Calculated properties

1. gallium mononitride, manganese substituting for gallium complexed with magnesium substituting for gallium, charge -1, spin 2, about Cs symmetry, nucleus: Ga with 4 N at 1.93 to 1.95 Å, 3.18 Å from the atom with the most spin, mean of 2 alike: DFT-HSE06 (remark: the isotropic part lacks core polarization) Fermi contact term for ⁶⁹Ga 14.0 MHz, dipolar hyperfine coupling T(⁶⁹Ga) (A∥ = A_iso + 2T) 0.86 MHz